Simulation summary

According to r2SCAN+rVV10, the reaction O-H* + SnBr4 → O-SnBr3* + HBr (first ligand exchange) on hydroxylated rutile SnO₂(110) (4.7 terminal OH nm⁻², 4.7 bridging OH nm⁻²) (1.29 nm² supercell) (remark: sensitive to the slab's thickness) has a Sn-O bond length of the newly formed bond in the product of 1.96 Å.